Calculated properties

compound  symmetry  functional  mass density [g cm⁻³]  decomposition energy ΔEd (compound minus competing phases) [meV/atom]  cohesive energy [eV per atom]
cubic Ba2LaTaO6  Fm-3m, no. 225  r2SCAN meta-GGA  6.97  24  6.65
orthorhombic KY2CuTe4  Cmcm, no. 63  r2SCAN meta-GGA  5.22  7  4.13